Calculated properties

Cd$_{3}$SnSeTe$_{3}$ (space group Amm2) by r2SCAN => volume per atom 32.9 Å3/atom
TlSe-type GaInSe$_{2}$ by N12 => volume per atom 25.2 Å3/atom
Si$_{13}$C (space group Imm2), at 5 GPa by r2SCAN => volume per atom 17.7 Å3/atom
ZnHg$_{2}$MgTe$_{4}$ (space group R3m) by r2SCAN => volume per atom 33.3 Å3/atom